{"compound": "BaSr2Co3O6", "space_group": "C2", "method": "DFT-PBEsol", "density of states within about 0.4 eV of the Fermi level [states/eV per atom]": 0.563, "spin polarisation near the Fermi level [%]": -82.55, "largest spin moment on one atom [μB]": 2.306}
{"compound": "TaAsSe", "space_group": "P4/nmm", "system": "fixed UAsSe cell", "method": "mBEEF", "density of states within about 0.2 eV of the Fermi level [states/eV per atom]": 0.728}
{"compound": "Ta2RuCu", "space_group": "P4/mmm", "method": "PET-OMat-S (machine-learned potential)", "lowest optical phonon at the zone centre (negative if imaginary) [cm⁻¹]": 39.28}
{"compound": "C9H3F2NO2S", "space_group": "C2/c", "method": "r2SCAN+D4", "volume [Å³/atom]": 11.6}
{"compound": "HfSeHBr", "space_group": "R3m", "method": "DD-RSH-CAM", "theoretical band gap [eV]": 2.88}
{"compound": "C6H4Br2O2Se", "space_group": "Pc", "system": "P = 2 GPa", "method": "DD-r2SCANH", "theoretical smallest direct gap [eV]": 5.095}
{"compound": "Ni2Pt3Fe4", "space_group": "C2/m", "system": "fixed Fe4Pt3Pd2 cell", "method": "BEEF-vdW", "density of states within about 0.2 eV of the Fermi level [states/eV per atom]": 0.788, "spin polarisation near the Fermi level [%]": -61.92, "largest spin moment on one atom [μB]": 2.957}
{"compound": "Ag4ScCa2Ge3", "space_group": "P-4m2", "system": "fixed Ca2ScPd4Ge3 cell", "method": "MACE-MPA-0 (machine-learned potential)", "shear modulus (Hill average) [GPa]": 20.03, "Young's modulus (Hill average) [GPa]": 56.24, "elastic constant C11 [GPa]": 117.9, "elastic constant C12 [GPa]": 68.78, "elastic constant C13 [GPa]": 95.14, "elastic constant C33 [GPa]": 155.9}
{"compound": "RhCo3Ag", "space_group": "R3m", "method": "MACE-MPA-0 (machine-learned potential)", "bulk modulus [GPa]": 171}
{"compound": "PdRu3Sc4", "space_group": "Cmmm", "method": "DFT-r2SCAN", "remark": "doubtful", "energy relative to the P4/mmm order [meV/atom]": -11.37}
{"compound": "GeSn2Zn3O6", "space_group": "P4mm", "system": "P = 1 GPa", "method": "DFT-HSE06", "theoretical band gap [eV]": 2.24}
{"compound": "1T-TiS2", "space_group": "P-3m1", "system": "+1% uniaxial strain along [0001]", "method": "DFT (LDA)", "theoretical band gap [eV]": 0.00, "measured": "unstrained TiS2 (C6, P-3m1): optical gap = 0.7 eV (298 K, Ti1+xS2, x near 0)"}